Computed values

HISS run on Cu interstitial near the amorphous HfO₂/amorphous In₃GaZn₂O₈ interface, 0.5 Å into the amorphous In3GaZn2O8 from interface 2, bonded to 4 O + 1 Zn at charge +3, bonded to 2 O + 1 Zn at charge +1 (remark: one site in one model; shallow levels aren't counted; includes a wider rearrangement of the stack) finished: stable charge state q at EF = EV (amorphous In₃GaZn₂O₈) = 3 e, q at EF = E_CBM of amorphous In₃GaZn₂O₈ = 1 e